Simulation summary

When a neutral indium-on-aluminum antisite defect (InAl) in In2AlP3 (C2221) (24-atom cell) is calculated with DFT-LDA, the calculated largest eigenvalue gap in the neighborhood of the Fermi level is 1.035 eV and the calculated E_LUMO − E_HOMO is 1.035 eV.